Computed values

Cu₃InSn₃Bi (Pmm2), under 4.5 GPa pressure; HSE06; theoretical bandgap 0.00 eV
HfCo₃Si₄ (Pm); PET-OMat-S (machine-learned potential) (remark: doubtful: it relaxed to a cell whose proportions differ from the given one's by over 8%); bulk modulus B 159 GPa
PbHgZn₂Te₄ (P3m1); PET-MAD-S 1.6 (machine-learned potential); lowest Γ-point phonon frequency excluding acoustic modes (imaginary reported as negative) 17.03 1/cm
Ca₄S₃ (R-3m); PBEsol; theoretical bandgap 0.00 eV
InAlPAs (Pmn21); MACE-MPA-0 (machine-learned potential) (remark: without LO-TO splitting); top zone-centre optical mode 410 1/cm
Ag2CuPS4 (Ama2); HSE06; energy relative to the ordered I-4 structure 11.77 meV/atom
Zr₃CN₂ (P-3m1); PET-OMat-S (machine-learned potential); bulk modulus B 225 GPa
TlCrF₆ (R-3), -0.75% biaxial strain parallel to (0001); SevenNet-0 (machine-learned potential); strain energy Es 0.105 meV/atom; half-trace of the in-plane stress tensor (compression negative) -0.138 GPa